{"compound": "am-InGaZnO₄", "system": "In atom (bonded to 6 O; 3.91 Å from the defect) at interstitial H (charge +1; as a hydroxyl; nearest metals Zn at 2.4 Å, Zn at 2.5 Å, Zn at 2.6 Å, In at 2.7 Å and Zn at 2.9 Å)", "method": "r2SCAN", "remark": "such values missed their lab check, which had only other elements; a learned potential made the glass; includes a lasting rearrangement of the glass", "quadrupole coupling C_Q of ¹¹⁵In [MHz]": -170, "field-gradient asymmetry η": 0.58}